## ZrTiGeSi₃ (C222₁), neutral zirconium vacancy (V_Zr), 36-atom cell, from the pure elements
DFT (r2SCAN) results
formation energy E_f: 3.98 eV

## NbWMo₃ (100) surface (I4mm), 11.1 Å film
vdW-DF2 results
remark: doubtful: it includes the strain energy of another functional's geometry
surface energy σ: 2.88 J/m2

## La2OSe2 (Cmc21), (100) surface, 4.2 Å film
hybrid DFT (HSE06) results
ionization potential: 6.37 eV

## BaMgF₄ (010) surface (Cmcm), 14.4 Å film
PET-OMAD-S (machine-learned potential) results
surface energy σ: 0.25 J/m2

## CaTi₂Ga₄ (100) surface (I4/mmm), 3.4 Å film
r2SCAN+SOC results
remark: doubtful: it includes the strain energy of another functional's geometry
surface energy σ: 1.55 J/m2

## BeZn₂Te₃, thin (100)-oriented layer, about 8 Å thick ({110} on the underlying cubic axes), with S for the outermost Te
DFT (PBEsol) results
electron affinity (EA): 4.08 eV

## Ru₂IrO₆, thin (0001)-oriented layer, about 8 Å thick ({111} on the underlying cubic axes), with Se for the outermost O
DFT (LDA) results
density of states within about 0.2 eV of the Fermi energy: 0.622 states/eV per atom
spin polarisation in the vicinity of the Fermi level: -37.54 %
largest local spin magnetic moment μ_spin: 1.233 Bohr magnetons

## TaAlB (001) surface (Cmcm), 4.6 Å film
r2SCAN+SOC results
remark: doubtful: it includes the strain energy of another functional's geometry
surface energy σ: 2.61 J/m2

## Ti2V2GeSi (P4mm), Mo substituting for V, 1 in 8
DFT (PBEsol) results
density of states within about 0.4 eV of the Fermi energy: 0.585 states/eV per atom

## NbMo₃ (Immm)
MACE-MPA-0 (machine-learned potential) results
volume: 16.3 Å³/atom

## TiCu₂ (100) surface (Cmcm), 15.7 Å film
PET-OMAD-S (machine-learned potential) results
surface energy σ: 2.20 J/m2

## Mg₅In₆Ga (001) surface (Immm), 20.2 Å film
DFT (r2SCAN) results
average distance from each atom to its closest neighbor: 3.094 angstrom
film thickness t from the outermost nuclear positions: 18.17 angstrom
minimum distance between any two atoms: 3.017 angstrom

## HfTiNbSn (110) surface (P4mm), 12.3 Å film
DFT (PBEsol) results
density of states within about 0.2 eV of the Fermi energy: 0.998 states/eV per atom

## Cu₂CdGeS₃Se (010) surface (Cm), 7.8 Å film
HSE03 results
remark: doubtful: it includes the strain energy of another functional's geometry
surface energy σ: 0.47 J/m2

## RuPt₄NiGe₄ (Amm2), neutral carbon interstitial (Cᵢ), 30-atom cell
r2SCAN+rVV10 results
density of states within about 0.4 eV of the Fermi energy: 0.434 states/eV per atom

## Zr₅TaSi₄ (P4/m), neutral silicon vacancy (V_Si), 30-atom cell, from the pure elements
MACE-MPA-0 (machine-learned potential) results
formation energy E_f: 3.35 eV

## Cd₄HgS₄Se (Imm2)
r2SCAN+SOC results
remark: doubtful: it includes the strain energy of another functional's geometry
formation energy from the elements: -0.70 eV/atom

## NbVB (I4/mmm), neutral Nb vacancy, 30-atom cell
DFT (r2SCAN) results
average outward breathing displacement of the defect's nearest neighbours: 0.076 angstrom
maximum displacement of a host atom from its unrelaxed position: 0.078 angstrom

## Mg₃CrN₄ (Pmn2₁), silicon substitutional on nitrogen (Si_N) (site 1 of 3), 12.5% Si
DFT (r2SCAN) results
lattice parameter a: 6.575 angstrom
cell length b: 5.952 angstrom
lattice constant c: 5.395 angstrom
d_avg (doped site to nearest atom): 2.239 angstrom
change in average atomic volume: 10.18 %

## GaAlSb₂ (R3m), zinc substitutional on gallium (Zn_Ga) (site 2 of 2), 1 in 8
hybrid DFT (HSE06) results
calculated maximum bandgap in the neighbourhood of the Fermi energy: 1.044 eV
calculated energy separation between the highest filled and lowest empty states: 0.000 eV

## W₂Ir₃Co₃ (P6̄m2), rhodium substitutional on iridium (Rh_Ir), 16.7% Rh
hybrid DFT (HSE06) results
density of states within about 0.4 eV of the Fermi energy: 0.309 states/eV per atom
spin polarisation in the vicinity of the Fermi level: -10.51 %
total spin moment per cell: 8.193 Bohr magnetons
largest local spin magnetic moment μ_spin: 1.768 Bohr magnetons

## Ti₂Al (100) surface (Pnma), 10.2 Å film
DFT (r2SCAN) results
density of states within about 0.2 eV of the Fermi energy: 0.987 states/eV per atom

## ZrCuAl2 (C2/m), neutral Cu-on-Al antisite, 36-atom cell
r2SCAN+rVV10 results
density of states within about 0.4 eV of the Fermi energy: 0.385 states/eV per atom

## MgRh₅Zn₄ (P4/mmm)
DFT (r2SCAN) results
lattice parameter a: 3.006 angstrom
lattice constant c: 15.03 angstrom

## Ta₅Cr (010) surface (Cmmm), 13.6 Å film
SevenNet-l3i5 (machine-learned potential) results
surface energy σ: 2.28 J/m2

## Fe5AlSi4 (P4/mmm), (110) surface, 7.8 Å film
BEEF-vdW results
remark: doubtful: it includes the strain energy of another functional's geometry
surface energy σ: 2.15 J/m2

## SrIr₂O₆ (P3̄1m)
DFT (r2SCAN) results
volume: 14.1 Å³/atom

## B₄N₃P (Amm2), neutral phosphorus-on-boron antisite (P_B) (next to 2 N), 64-atom cell
GFN1-xTB (tight binding) results
calculated maximum bandgap in the neighbourhood of the Fermi energy: 1.761 eV
calculated energy separation between the highest filled and lowest empty states: 1.761 eV

## InBiO₄ (P2/c), neutral indium-on-bismuth antisite (In_Bi), 24-atom cell
AM05 results
total spin moment per cell: 2 Bohr magnetons
largest local spin magnetic moment μ_spin: 0.503 Bohr magnetons

## CrIr (101) surface (P4/mmm), 10.7 Å film
vdW-DF results
remark: doubtful
WF: 4.89 eV

## NbW₃S₇Te (P3m1), neutral sulfur vacancy (V_S) (site 1 of 7), 36-atom cell
r2SCAN+D3(BJ) results
density of states within about 0.4 eV of the Fermi energy: 0.231 states/eV per atom

## YNi₄ZnSn₂ (R3̄m)
hybrid DFT (HSE06) results
density of states within about 0.2 eV of the Fermi energy: 0.425 states/eV per atom